Simulation summary

[optB88-vdW//rev-vdW-DF2] the reaction CH3OH* → CH2OH* + H* on Rh(211) precovered with 1.7 hfac per nm², 1.78 nm² cell, hfac: hexafluoroacetylacetonate (remark: the same calculation in rev-vdW-DF2 missed its lab check on clean surfaces' barriers; the layer has a lower arrangement that the search missed; the layer rearranges into a higher form than its reference, and a lower one may exist; the search may have missed a lower arrangement of the layer): forward barrier E_a,fwd, referenced to the adsorbed reactant = 0.73 eV, reverse activation barrier from the separately adsorbed products = 0.71 eV
[r2SCAN+rVV10] pristine (0001) facet of α-phase Al2O3, surface Al atom (bonded to 3 O, and to Cl of the adsorbate; 0.3 Å above the adsorbate-free surface's top heavy atom; one of 3 alike) beside intact adsorbed NbCl5, adsorbed at a surface density of 0.73 × 10¹⁴ per cm² (remark: at best metastable, as a reacted form is lower): length of the shortest aluminum–oxygen bond = 1.70 Å, distance from Al to its farthest bonded O neighbor = 1.80 Å, Al–Cl bond length to the adsorbate = 2.22 Å
[GGA-PBEsol] Cu (copper) (Fm-3m, #225), randomly distributed Mo_Cu substitutional defects, 2.9 per 100 host sites, ferromagnetic initial configuration (remark: relaxed without spin): density = 9.35 g/cm³, relative volume difference from the pristine crystal with the same number of sites (uncertain by 0.5 percentage points or more) = 1.6 %
[HSEsol] diamond-cubic germanium, Ge vacancy complexed with a Ge vacancy, most stable geometry for each charge state (remark: the spin is unsure): lowest principal elastic dipole moment at charge 0 (positive sign: defect expands the lattice) = -20.4 eV, intermediate eigenvalue of the elastic dipole tensor in charge state 0 (positive for lattice expansion) = -20.4 eV, elastic dipole tensor, max. principal value (q = 0, > 0 for expansion) = -2.4 eV
[HISS] sinoite (disilicon dinitride oxide), F incorporated on the O sublattice, total magnetic moment 1 μB for q = 0 and 0 μB for q = -1, metastable configuration at q = 0 (remark: one charge is never the lowest (negative U); it has rearranged away from the named sites; such values missed their lab check): vertical emission energy for radiative capture of an electron by the defect in charge state 0 = 0.37 eV, vertical excitation energy from the defect level to the CBM, initial charge state -1 = 6.16 eV, vertical emission energy for radiative hole capture at charge state -1 = 1.27 eV, Franck-Condon photoionization energy for hole release from charge 0 = 7.06 eV
[harmonic transition-state theory on rev-vdW-DF2] reaction Ni(CH2CHCH2)(Cp)* + H* → Ni(Cp)* + CH3CHCH2* on Al-terminated NiAl(100) (remark: this method missed its lab check on barriers; no saddle was found on the path): log₁₀(k_1/s⁻¹), forward step, per site with θ = 1 for each adsorbed reactant, T = 200 °C = 3.5, log₁₀(k_1/s⁻¹), forward step, per site with θ = 1 for each adsorbed reactant, T = 300 °C = 5.2, log₁₀(k_1/s⁻¹), forward step, per site with θ = 1 for each adsorbed reactant, T = 400 °C = 6.5, log10 k_b (s⁻¹ per site, unit coverages) at 300 °C = -2.2
[PBEsol on HSE06 geometries] amorphous Al2O3 on amorphous InGaZnO4, O vacancy with added N (charge 0; spin moment 1 μB; 1.4 Å into the amorphous Al2O3 from the interface; nearest its centre are N at 0.0 Å, Al at 1.8 Å and Al at 1.9 Å) in a stack (remark: atoms' shifts narrowly missed their lab check; one small model of the interface): initial-state contribution to the defect-induced Al 2p binding-energy shift of an atom 1.8 Å from the defect's center = -0.33 eV, defect-induced initial-state Al 2p binding-energy shift averaged over 2 atoms 1.9 Å from the defect center = -0.34 eV, initial-state contribution to the defect-induced O 1s binding-energy shift of an atom 2.7 Å from the defect's center = -0.03 eV, initial-state O 1s core-electron binding energy shift (ΔCEBE) induced by the defect on one atom lying 2.8 Å from its centre, the lower in value of 2 classes at that radius = -0.12 eV, defect-induced O 1s BE shift without final-state effects (one atom 2.8 Å from the defect center, higher signed value of the 2 site types there) = 0.06 eV, defect-induced O 1s XPS binding energy shift in the initial-state approximation, averaged over the 2 atoms forming the lower-valued of 2 sets located 2.9 Å from the center of the defect = -0.07 eV
[DD-PBE0 on HSE06 geometries] baddeleyite-type hafnium oxide, Sr incorporated on the Hf sublattice complexed with Cu in an interstitial position, charge 0, spin 1/2, about C1 symmetry, nucleus: Hf with 7 O at 2.04 to 2.29 Å, 3.77 Å from the atom with the most spin: net spin within the atom's Voronoi cell = 0.003 electrons
[r²SCAN] an O vacancy with added 2 H near the interface of amorphous Al2O3 on amorphous SiO2, 5.2 Å into the amorphous Al2O3 from interface 1 (remark: one site in one model; one charge is only metastable; the passivant doesn't stay bonded at the defect; includes a wider rearrangement of the stack; the same calculation in HSE06 missed its lab check): +2/+1 CTL referenced to the VBM of amorphous Al2O3 = 5.83 eV
[r²SCAN] ZrC (zirconium carbide) (Fm-3m, #225), K diffusing by the vacancy mechanism, Zr-site substitutional–vacancy pair, vacancy also on the Zr site: Bader charge on K at the saddle point = 0.62 e, magnetic moment of K at the transition state = 0 μ_B, saddle-point relaxation volume = 13.8 Å^3, shortest K–C separation in the transition-state geometry = 2.32 Å, shortest K–Zr separation in the transition-state geometry = 2.81 Å
[LAK on r2SCAN geometries] amorphous In-Ga-Zn oxide (In:Ga:Zn = 1:2:1), O atom (bonded to 2 Ga and 1 Zn; 3.11 Å from the defect) at an O vacancy with one H 3.5 Å away (charge -1; as H on metal; the missing O was bonded to 1 In and 2 Ga; the metals nearest to the vacant site are In at 1.5 Å, Ga at 1.7 Å, In at 2.6 Å, Ga at 2.9 Å and Ga at 3.2 Å) (remark: such values missed their lab check; a learned potential made the glass; metals trap two of the electrons, and in HSE06 such forms are almost never as stable as charge +1): C_Q(¹⁷O) = 3.74 MHz
[rev-vdW-DF2//r2SCAN+rVV10] GaF3(01-12) with one added GaF3 unit, reaction Ga* + 3 F* + 2 SiI4(g) → GaFI2(g) + 2 SiFI3(g) at the added Ga atom (originally bonded to 6 F), 2.01 nm² cell (remark: r2SCAN+rVV10 missed its lab check on which materials etch): ΔE_overall per atom removed = -0.03 eV
[HSE06] monoclinic gallium oxide, As incorporated on the Ga sublattice, at the Ga site with 6 O neighbors (average distance 2.00 Å), spin moment 1 μB in the +1 charge state and 0 μB in the 0 charge state, with the +1 charge state in a metastable structure (remark: one charge is never the lowest (negative U); such barriers missed their lab check, and real ones can be far lower): Marcus-theory energy barrier to electron capture, initial charge +1 = 0.02 eV
[HSE06] wurtzite aluminum nitride, Hf incorporated on the Al sublattice complexed with Mg incorporated on the Al sublattice, charge +1, spin 1/2, about Cs symmetry, nucleus: N with 4 Al at 1.89 to 1.90 Å, 2.89 Å from the atom with the most spin, mean of 2 alike: ¹⁴N HFC principal value A_ii (lowest in magnitude) = -0.76 MHz, principal component of A(¹⁴N) with the second-largest magnitude = -0.79 MHz, ¹⁴N hyperfine A-tensor eigenvalue with the largest absolute value = 9.22 MHz, core-polarization contribution to the ¹⁴N isotropic hyperfine coupling constant = -3.21 MHz
[rev-vdW-DF2] cyclo[CH(SiH3)CHCHCHCH]* on Mo/Si-terminated MoSi2 (110) (tetragonal phase) (remark: this method missed its lab check; some starts fell apart, so it may be short-lived): surface binding energy of the adsorbate, E_b (negative if bound) = -2.46 eV, E_f [SiH4(g)/CH4(g)/H2(g) reference] = 3.53 eV
[rev-vdW-DF2//r2SCAN+rVV10] clean InSb(110), reaction Al(CH3)3(g) → Al(CH3)2* + CH3* (dissociative adsorption; Al(CH3)2 goes to the Sb atom and CH3 to the In atom) at two bonded surface atoms (bare In and bare Sb), 1.80 nm² cell (remark: r2SCAN+rVV10 missed its lab check on barriers): activation energy from the adsorbed state = 0.43 eV, TS energy vs. separated reactants = -0.16 eV, reverse reaction barrier = 0.39 eV, maximum uphill energy along the reaction pathway, from any state to any later one = 0.43 eV
[LAK on r2SCAN geometries] amorphous In2O3, O atom (bonded to 3 In; 2.92 Å from the defect) at an O vacancy (charge 0; the missing O was bonded to 4 In; nearest metals In at 1.7 Å, In at 2.0 Å, In at 2.3 Å, In at 2.7 Å and In at 3.4 Å) (remark: such values missed their lab check; a learned potential made the glass): C_Q(¹⁷O) = 4.31 MHz
[PBEsol on HSE06 geometries] a-ZrO2/a-Al2O3 stack, O vacancy (charge 0; 0.9 Å into the amorphous Al2O3 from the interface; nearest its centre are Al at 1.9 Å, Zr at 2.3 Å and O at 2.4 Å) in a stack (remark: atoms' shifts narrowly missed their lab check; one small model of the interface; includes a wider rearrangement of the stack): initial-state contribution to the defect-induced O 1s binding-energy shift ΔE_B of an individual atom 3.4 Å from the defect center (algebraically largest of 3 distinct shifts at that distance) = 0.56 eV, initial-state contribution to the defect-induced Zr 3d binding-energy shift of an atom 3.4 Å from the defect's center = 0.32 eV, initial-state contribution to the defect-induced Zr 3d binding-energy shift of an atom 3.5 Å from the defect's center = -0.10 eV, initial-state contribution to the defect-induced O 1s binding-energy shift of an atom 3.5 Å from the defect's center = -0.01 eV, initial-state contribution to the defect-induced Al 2p binding-energy shift of an atom 3.5 Å from the defect's center = 0.32 eV
[ωB97M-V/SMD//B3LYP-D4] reaction in water in which HF and H3O⁺ jointly split the Ge–N bond of a GeF3-NHGe(OH)3 cluster mimicking an oxidized germanium nitride surface, associative mechanism, not the lowest pathway located, 3 additional explicit waters, preformed etchant complex at 1 mol/L (remark: this method missed its lab check; rough, as a constrained structure stands in for a saddle): Gibbs free energy barrier at 25 °C (largest rise from the reactants or any preceding minimum) = 50.9 kJ mol⁻¹
[r2SCAN+rVV10//rev-vdW-DF2] reaction TiCpCl2* → TiCl2* + (Cp)* on Si/Ti-terminated Ti5Si3(0001) (remark: the same calculation in rev-vdW-DF2 missed its lab check; run without spin, with rev-vdW-DF2's change with spin added; the program warned about an electronic state; an adsorbate's ring lies on the surface, and has nearly left its metal): forward barrier E_a,fwd, referenced to the adsorbed reactant = 0.69 eV
[r2SCAN on HSE06 geometries] monoclinic ZrO2 (P21/c), Ca on Zr's site next to a vacancy of O, charge -1, spin 1/2, on the O site with 3 Zr at a mean 2.09 Å, about C1 symmetry, nucleus: Zr with 6 O at 2.05 to 2.27 Å, 3.48 Å from the atom with the most spin (remark: not checked against measurements): ⁹¹Zr quadrupole coupling constant C_Q = -46.0 MHz
[LDA] polar orthorhombic (Pca21) ZrO2 with Sr on 6.25% of the cation sites and compensating vacancies on 3.12% of the O sites, epitaxial constraint: polar phase (111), biaxial strain 0%, orientation of lowest energy for this phase, 1 SQS, Zr30Sr2O62 (remark: not checked against measurements): short lattice constant of the pseudocubic cell = 5.021 Å, middle pseudocubic lattice parameter = 5.082 Å, longest pseudocubic lattice constant = 5.231 Å
[r2SCAN+rVV10] tellurium substituting for sulfur in a free-standing 2H Janus MoSSe single layer: charge state with the lowest formation energy at midgap E_F = 0.00 e
[HSE06] a C vacancy near the interface of nitrided SiO2 on the polar faces of 4H-SiC, 3.2 Å into the 4H-SiC from interface 2, the C face, (000-1), of 4H-SiC against nitrided SiO2, at a site bonded to 4 Si (remark: one site in one model; includes a wider rearrangement of the stack; the carrier is trapped on other atoms nearby; involves a charge that breaks a bond of the interface's own; not converged with the cell's size; this method missed its lab check; includes rebonding): optical transition level for charge +2 → +1 above E_V of 4H-SiC = 2.41 eV, relaxation energy after the vertical transition from charge +2 to +1 = 1.24 eV, mass-weighted distortion ΔQ (+2/+1) = 13.9 amu^½ Å
[r2SCAN on r2SCAN+rVV10 geometries] bare β-Si3N4(0001), surface N atom (bonded to 3 Si, and to Si of the adsorbate; 1.5 Å below the adsorbate-free surface's top heavy atom) beside the adsorbed product of the step SiCl3* → SiCl2* + Cl* (earlier: Si2Cl6 dissociates at its bond to SiCl3; SiCl3 = trichlorosilyl), coverage 0.67 per nm² (remark: the surface is metastable, as it has a lower form; the product may have lower forms): Bader charge on N in the ground state = -2.31 e, Bader charge of N with the core hole (hole charge included) = -1.76 e
[PBE0-D3(BJ) on r2SCAN+rVV10 geometries] organosilicate glass (SiCOH) with 25% of its bridges as Si-CH2-Si (Si32C16O48H32 model), reaction Si-O + H2S → Si-SH + H-O of one molecule with one Si-O bond, site selected for a low-energy activated complex, Si–O distance 1.63 Å, first shell of 3 O and 1 C for the attacked Si and 2 Si for the leaving O, Si–O–Si = 138° (remark: not checked against measurements; the glass is a bond-switching model): energy of the pre-reaction complex relative to the gas-phase molecule and the bare glass = -0.51 eV
[HSE06 on r2SCAN geometries] a-GaZnO (Ga:Zn = 1:2), O atom (bonded to 4 Zn; 3.06 Å from the defect) at interstitial H (charge +1; as a hydroxyl; nearest metals Ga at 2.4 Å, Zn at 2.5 Å, Zn at 2.5 Å, Zn at 2.7 Å and Zn at 2.7 Å) (remark: such values missed their lab check; a learned potential made the glass; includes a lasting rearrangement of the glass): C_Q(¹⁷O) = -1.65 MHz
[r2SCAN+rVV10//rev-vdW-DF2] CCO adsorbed on Al/Cu-terminated η2-CuAl(001) (axes b < c < a) (remark: the same calculation in rev-vdW-DF2 missed its lab check): E_f [CH4(g)/H2O(g)/H2(g) reference] = 3.60 eV
[r2SCAN+rVV10 on rev-vdW-DF2 geometries] uncoated ZrN(100) substrate, ordered monolayer of the thiol C12H26S (R-SH → RS* + ½ H2, R = dodecyl), molecular coverage 3.18 nm⁻², 1 per periodic cell (remark: not checked against measurements): reaction energy per molecule relative to the uncoated surface and gas-phase molecules (negative = favorable) = -3.04 eV, bare-substrate work function = 2.28 eV
[optB86b-vdW on r2SCAN geometries] TaN (tantalum nitride) (P-6m2, #187), Be incorporated on the N sublattice (remark: not checked against measurements; may not be converged with the cell's size): heat of solution of beryllium (references: bulk Be, N2) = 6.34 eV
[HISS] cassiterite (tin dioxide), Pd incorporated on the Sn sublattice, total magnetic moment 1 μB for q = +1 and 0 μB for q = 0 (remark: such barriers missed their lab check, and real ones can be far lower): electron capture barrier E_b (classical, CCD, initial charge state q = +1) = 0.93 eV, Marcus-theory energy barrier to electron capture, initial charge +1 = 0.95 eV, classical hole-capture energy barrier from the crossing of the configuration-coordinate curves, initial charge 0 = 0.02 eV, hole capture barrier from Marcus theory (initial charge state 0) = 0.02 eV
[RPBE//rev-vdW-DF2] reaction Rh(CH2CHCH2)(CO)2* → Rh(CO)2* + CH2CHCH2* on Si-terminated MnP-type RhSi(011) (axes b < a < c) precovered with 7.6 CH3 per nm², in-plane cell area 1.58 nm² (remark: the saddle has no imaginary mode on a rigid slab; the layer rearranges into a higher form than its reference, and a lower one may exist; the search may have missed a lower arrangement of the layer): apparent activation barrier, referenced to the gas-phase reactant = 2.63 eV, ΔE_a,app (covered − clean), with gas-phase reference states = 3.81 eV